Computed values

We ran HLE17 on a neutral Cu antisite on the Al site (next to 2 Al, 4 Cu, 3 Nb and 3 Ta) in ordered Ta0.5Nb0.5CuAl (Amm2, #38) (36 atoms per supercell) and found that its D(E) averaged from about 0.4 eV below to about 0.4 eV above EF is 0.768 states/eV per atom. When Zn substituting for Ag (3-fold site) in Ag2BiO3 (Pnn2) (1 in 8) is calculated with SOGGA (remark: doubtful: it includes the strain energy of another functional's geometry), the ΔE_sub is -1.84 eV. When SnNi2Zr2 (P4_2/mnm, #136) is calculated with r2SCAN+rVV10, the D(E) averaged from about 0.4 eV below to about 0.4 eV above EF is 0.517 states/eV per atom. We ran PBEsol on a (11-20)-oriented surface of GaZnZr4C2 (P-6m2, #187) (slab thickness = 8.2 Å) and found that its work function Φ is 2.98 eV.